DFT results

Compound; Case; Functional; Remark; Result
formation of cyclo[C(CHCH₂)CHCHCHCH]* and H* from cyclo[C(CHCH₃)CHCHCHCH]* on the Ru(0001) facet; -; harmonic transition-state theory on rev-vdW-DF2; this method missed its lab check on barriers; "log10 kf(200 °C) in s⁻¹ 8.0; log10 kf(300 °C) in s⁻¹ 8.8; log10 kf(400 °C) in s⁻¹ 9.4; log10 kb (s⁻¹ per site, unit coverages) at 300 °C 4.5; log10 of the reaction probability per gas-surface collision at 300 °C 0.0"
gaseous tetrakis(tert-butoxo)zirconium (Zr(OtBu)4); "C atom (bonded to 3 H and C; one of 12 alike), isolated molecule"; r2SCAN ΔSCF on r2SCAN+rVV10 geometries; its lab check passed, but lacked some of these elements; "C 1s core ionization energy (vacuum-level reference, calibrated using one measured peak) 290.01 eV; C 1s BE shift from C with 4 bonded H neighbors in CH₄ vapor -0.83 eV; C 1s XPS shift due to initial-state effects, relative to C with 4 bonded H neighbors in CH₄ vapor 0.07 eV; screening term in ΔEB(C 1s) relative to C bound to 4 H in CH₄(g) -0.90 eV"
low-density amorphous InGaZnO₄ (5.53 g/cm³); "Zn atom (neighbours O at 1.94, 2.15 and 2.26 Å; H at 1.62 Å; nearest metal Zn at 2.80 Å; 1.34 Å from the defect) at an O vacancy holding one H (charge 0; as H on metal; the missing O was bonded to 1 In and 2 Zn; nearest metals Zn at 1.3 Å, Zn at 2.1 Å, In at 2.1 Å, Ga at 3.1 Å and Zn at 3.7 Å)"; LAK on r2SCAN geometries; "a learned potential made the glass; it may ionize in a larger cell; this form is never the stable one in HSE06"; "s-projected atomic spin population (PAW sphere) 0.016 electrons; p-projected spin density integrated over the atomic PAW sphere 0.030 electrons; d-orbital spin population in the atom's PAW sphere 0.014 electrons"
antipolar ZrO₂, orthorhombic, SG 61 (Pbca); εxx = εyy = +3% referred to the polar phase's (111) plane, this phase's own lowest-energy orientation; r2SCAN+rVV10; not checked against measurements; "short lattice constant of the pseudocubic cell 5.109 Å; intermediate pseudo-cubic cell parameter 5.140 Å; length of the longest pseudocubic cell edge 5.327 Å"